RPBE//rev-vdW-DF2 run on the reaction Ru(acac)2(CO)2* → Ru(acac)2(CO)* + CO* on Ru(10-15) precovered with 5.9 Si per nm², 1.69 nm² cell, acac: acetylacetonate finished: saddle-point energy with respect to the gaseous reactant = 0.88 eV
rev-vdW-DF2 run on N₂H₄* → NH₂NH* + H* on Mo(321) already carrying 10.8 × 10¹⁴ F adatoms/cm², slab cell with a surface area of 1.11 nm² (remark: this method missed its lab check on clean surfaces' barriers; any barrier to entering the layer is left out) finished: saddle-point energy with respect to the gaseous reactant = -0.56 eV
RPBE//rev-vdW-DF2 run on the reaction Rh(CH2CHCHCH2)(Cp)* → Rh(CH2CHCHCH2)* + (Cp)* on Rh(211) precovered with 7.9 NH per nm², 1.78 nm² cell finished: saddle-point energy with respect to the gaseous reactant = 2.41 eV
rev-vdW-DF2 run on the reaction Cu(hfac)2* → Cu(CF3C(O)CC(CF3)O)(hfac)* + H* on Al-terminated θ-CuAl2(001) precovered with 10.9 H per nm², 1.83 nm² cell, hfac: hexafluoroacetylacetonate (remark: this method missed its lab check on clean surfaces' barriers; the barrier may be too high, as the path starts above the reactants' lowest state; the surface itself rearranges; the layer rearranges into a higher form than its reference, and a lower one may exist; a lower path, on which other bonds change too, may exist; further bonds break past the saddle) finished: saddle-point energy with respect to the gaseous reactant = -1.17 eV, coverage-induced shift of the transition-state energy from its clean-surface value, both relative to the gas phase = 2.74 eV
RPBE//rev-vdW-DF2 run on the reaction Si2Cl6* → SiCl2SiCl3* + Cl* on Si-terminated CoSi2(111) precovered with 0.7 iPr-dad per nm², 1.49 nm² cell, iPr-dad: 1,4-diisopropyl-1,4-diazabutadiene finished: saddle-point energy with respect to the gaseous reactant = 1.90 eV
rev-vdW-DF2 run on the reaction IrCp(CO)2* → Ir(cyclo[CCHCHCHCH])(CO)2* + H* on Ir(211) precovered with 5.5 H per nm², 1.82 nm² cell (remark: this method missed its lab check on clean surfaces' barriers) finished: saddle-point energy with respect to the gaseous reactant = -2.87 eV, coverage-induced shift of the transition-state energy from its clean-surface value, both relative to the gas phase = 1.30 eV
r2SCAN+rVV10//rev-vdW-DF2 run on the reaction MoH2Cp2* → MoHCp2* + H* on Si-terminated tetragonal MoSi2(112) precovered with 3.6 N(CH3)2 per nm², 1.65 nm² cell (remark: the same calculation in rev-vdW-DF2 missed its lab check on clean surfaces' barriers; any barrier to entering the layer is left out) finished: saddle-point energy with respect to the gaseous reactant = 0.04 eV
RPBE//rev-vdW-DF2 run on SiHCl₃(ads) → SiCl₃(ads) + H(ads) on WSi₂(112) (tetragonal, Si termination, F precoverage 14.5 nm⁻²), slab cell with a surface area of 1.24 nm² (remark: the layer has a lower arrangement that the search missed; the surface itself rearranges; counts from the reactant's rearranged layer; may include a further rebuilding of the surface; the barrier may be too low, as DFT didn't follow the whole path) finished: saddle-point energy with respect to the gaseous reactant = 2.33 eV